Calculated properties

Within r2SCAN+rVV10, HCl-covered Si(100), 3.4 molecules/nm² adsorbed on the clean p(2×2) buckled-dimer reconstruction (1.18 nm² slab cell) (remark: from a provisional projection) is found to have a mean ICOHP of the intact Si–Si back bonds before modification, for surface Si bonded to 1 Cl of the added atoms of -5.59 eV and an average back-bond ICOHP to Si after surface modification (unbroken bonds, surface Si with 1 added Cl) of -5.31 eV.

the initially clean, siloxane-terminated α-quartz SiO2(0001) surface after adsorption of 4.9 HF molecules per nm² (1.44 nm² slab cell) was studied in r2SCAN+rVV10 (remark: a rebuilt layer, which a real surface needn't reach; from a provisional projection), where its average O-Si back-bond ICOHP before surface modification (bonds that stay intact, surface O that receives 1 added H) equals -9.03 eV and its final-state average ICOHP of the unbroken back bonds to Si of surface O atoms having 1 added H neighbours equals -9.14 eV.